[optB88-vdW on rev-vdW-DF2 geometries] bare (100)-oriented copper surface, ordered monolayer of the carboxylic acid C5H10O2 (R-COOH → RCOO* + ½ H2, R = butyl), packing density 5.26 molecules/nm², 2 per supercell (remark: not checked against measurements): average reaction energy per adsorbate (uncoated surface and gas as reference, negative = favourable) = -1.46 eV